Simulation summary

Task: estimate the HSE06 result for an antimony atom occupying a selenium lattice site in Ag₂HgSiS₂Se₂ (space group No. 5) (1 of 8 replaced) (remark: doubtful: it includes the strain energy of another functional's geometry).
Answer: substitution energy E_sub 1.70 eV

Task: estimate the HSE06 result for a lithium atom occupying a magnesium lattice site in SrCa₃Mg (space group No. 221) (1 of 6 replaced).
Answer: substitution energy E_sub 0.25 eV

Q: What does PBEsol give for a mercury atom occupying a zinc lattice site (14-fold site) in Cu₄Zn₈Sn (space group No. 12) (1 of 16 replaced)?
A: The substitution energy E_sub is 0.28 eV.

Task: estimate the LAK result for a chlorine atom occupying a sulfur lattice site in ordered Mg₀.₂₅Zn₀.₇₅S (space group No. 215) (1 of 16 replaced) (remark: doubtful: it includes the strain energy of another functional's geometry).
Answer: substitution energy E_sub 1.94 eV

Task: estimate the PBEsol result for a gallium atom occupying a tin lattice site (next to 4 Hf, 4 Nb and 1 Zr) in ordered Hf₀.₅Zr₀.₅NbSn (space group No. 107) (1 of 10 replaced).
Answer: substitution energy E_sub -0.15 eV

Q: What does PBEsol give for a bismuth atom occupying an iridium lattice site in IrGe₄ (space group No. 152) (1 of 6 replaced)?
A: The substitution energy E_sub is 3.52 eV.

Task: estimate the HSE06 result for Zn substituting for In (next to 2 As and 2 P) in In3Ga3PAs5 (space group Pm) (1 in 6) (remark: doubtful: it includes the strain energy of another functional's geometry).
Answer: substitution energy E_sub 0.86 eV

Task: estimate the HSE06 result for P substituting for Te in Sc2SbTe (space group P4/mmm) (1 in 8) (remark: doubtful: it includes the strain energy of another functional's geometry).
Answer: substitution energy E_sub -1.13 eV

Q: What does HSE06 give for tin at a substitutional site (site 1 of 2) in ST12 Ge (1 of 48 replaced) (remark: doubtful: it includes the strain energy of another functional's geometry)?
A: The substitution energy E_sub is 0.36 eV.

Task: estimate the r²SCAN+D3(BJ)-ATM+SOC result for a carbon atom occupying a phosphorus lattice site in Nb₅B₂P (space group No. 69) (1 of 4 replaced) (remark: doubtful: it includes the strain energy of another functional's geometry).
Answer: substitution energy E_sub 3.39 eV

Task: estimate the MS1 result for Ga substituting for In in Pt9ZnIn2 (space group P4/mmm) (1 in 4) (remark: doubtful: it includes the strain energy of another functional's geometry).
Answer: substitution energy E_sub -0.33 eV

Task: estimate the LDA result for Sb substituting for Si in V5Si3 (space group P63/mcm) (1 in 12) (remark: doubtful: it includes the strain energy of another functional's geometry).
Answer: substitution energy E_sub 1.69 eV

Task: estimate the r²SCAN+rVV10 result for P substituting for S (site 3 of 4) in WSnS4 (space group P-3m1) (1 in 24).
Answer: substitution energy E_sub 1.66 eV

Task: estimate the r2SCAN result for a tantalum atom occupying a chromium lattice site in L12 CrPt₃ (space group No. 221) (1 of 8 replaced).
Answer: substitution energy E_sub -2.21 eV

Task: estimate the MACE-MPA-0+D3(BJ) (machine-learned potential) result for Hf substituting for Bi (site 2 of 2) in BiTaO4 (space group P-1) (1 in 4).
Answer: substitution energy E_sub -4.97 eV

Task: estimate the MACE-MPA-0+D3(BJ) (machine-learned potential) result for Ga substituting for Zn in ZnIn2SnAs4 (space group I-42m) (1 in 4).
Answer: substitution energy E_sub 0.21 eV